Calculated properties

We ran DFT (r2SCAN) on cubic Sc3GaO6 (#206) and found that its magnetization M is 0.0 μB/atom.

We ran DFT (PBEsol) on Sc3PtCu2 (P-3m1) and found that its magnetization M is 0.0 μB/atom.

When trigonal YCuSeS (#156) is calculated with hybrid DFT (HSE06), the magnetization M is 0.0 μB/atom.

When Ca2GeO4 (Pnma) is calculated with r2SCAN+rVV10, the magnetization M is 0.0 μB/atom.

When ZrCrAs2 (P63mc) is calculated with DFT (r2SCAN), the magnetization M is 0.0 μB/atom.

When BiScS3 (R3c) is calculated with hybrid DFT (HSE06), the magnetization M is 0.0 μB/atom.

We ran r2SCAN+rVV10 on monoclinic ordered Hf0.5Zr0.5S3 (#6) and found that its magnetization M is 0.0 μB/atom.

We ran r2SCAN+U on olivine-type lithium nickel phosphate and found that its magnetization M is 0.0 μB/atom.

We ran DFT (r2SCAN) on calcite (calcium carbonate) and found that its magnetization M is 0.0 μB/atom.

We ran r2SCAN+rVV10 on tetragonal PbHo5Te4 (#87) (remark: 4f moments left out) and found that its magnetization M is 0.0 μB/atom.

When Ga8SbP7 (F-43m) is calculated with DFT (r2SCAN), the magnetization M is 0.0 μB/atom.

We ran DFT (r2SCAN) on cubic Sr3ZnO (#221) and found that its magnetization M is 0.0 μB/atom.

We ran HSE06+D3 on hexagonal indium(II) sulfide (#194) and found that its magnetization M is 0.0 μB/atom.

When cubic indium digermanate (#227) is calculated with DFT (r2SCAN), the magnetization M is 0.0 μB/atom.

When BaCu2Ge (R-3m) is calculated with DFT (r2SCAN), the magnetization M is 0.0 μB/atom.

We ran r2SCAN+D4 on rhombohedral Ge5S6 (#166) and found that its magnetization M is 0.0 μB/atom.